DFT results

## BaCdO2 (space group P4/mmm)
MACE-MPA-0 (machine-learned potential) results
remark: without LO-TO splitting
highest zone-center phonon frequency: 358 cm-1

## BaWPO6 (space group P312)
N12 results
remark: without LO-TO splitting
highest zone-center phonon frequency: 801 cm-1

## ScNi2Sb (space group Fm-3m)
SevenNet-0 (machine-learned potential) results
remark: without LO-TO splitting
highest zone-center phonon frequency: 194 cm-1

## C6H12N4O8Sn (space group P-1)
r²SCAN+D3(BJ) results
remark: without LO-TO splitting
highest zone-center phonon frequency: 3380 cm-1

## Hf3PdO (space group Cmcm)
GGA-PBEsol results
remark: without LO-TO splitting
highest zone-center phonon frequency: 435 cm-1

## Lu5N3O3 (space group Pmm2)
SevenNet-l3i5 (machine-learned potential) results
remark: without LO-TO splitting
highest zone-center phonon frequency: 712 cm-1

## Pt2CuAgGa4 (space group Pm)
MACE-MPA-0 (machine-learned potential) results
remark: without LO-TO splitting
highest zone-center phonon frequency: 205 cm-1

## Y4HfNi5 (space group P4/mmm)
MACE-MPA-0 (machine-learned potential) results
remark: without LO-TO splitting
highest zone-center phonon frequency: 156 cm-1